hafnium disulphide, Hf-site Nb in a sheet, 1 out of 16
functional: hybrid DFT (HSE06)
net spin magnetic moment per cell: 1 Bohr magnetons
largest local spin magnetic moment μ_spin: 0.536 Bohr magnetons

LaRhSn2 (Cmcm), (001) surface, 6.9 Å film
functional: DFT (r2SCAN)
mean nearest-neighbour distance: 2.800 Å
slab thickness between the outermost nuclei: 4.973 Å
separation of the closest pair of atoms: 2.584 Å

orthorhombic BaAg₂Sb₂ (No. 67), Ba-site Sr, 1 out of 6
functional: DFT (r2SCAN)
substitutional energy: 0.4 eV

triclinic Rb₂K₂LiAgAs₂ (No. 2)
functional: MACE-MPA-0 (machine-learned potential)
G_VRH: 8.52 GPa
Young's modulus (Voigt–Reuss–Hill average): 22.04 GPa
highest phonon frequency at q = 0 for the cell used in the calculation: 434.3 1/cm
energy of mixing ΔE_mix (reference states: RbKLiAs and RbKAgAs, both in space group P21/m): -14.70 meV/atom
Poisson's ratio (Voigt–Reuss–Hill average): 0.293
isotropic aggregate V_P: 2.957 km s⁻¹

MnV2O4 (I41/amd), Co substituting for V, 1 in 8
functional: hybrid DFT (HSE06)
remark: not the ground state; doubtful: it includes the strain energy of another functional's geometry
substitutional energy: 2.7 eV

trigonal Sc₃Zn₂Ga (No. 164), (11-20) surface, 7.0 Å slab
functional: BEEF-vdW
calculated VBM–CBM gap: 0.0 eV

tetragonal STO (No. 140), Ti-site Ge, 1 out of 8
functional: DFT (r2SCAN)
unit cell dimension a: 5.503 Å
c-axis length: 7.795 Å
average of the 6 shortest interatomic distances from the doping site: 1.910 Å
ΔV/V (per-atom volumes): -0.949 %

Ca4BiTe2I (I4/mmm)
functional: DFT (r2SCAN)
volume per atom: 34 A^3/atom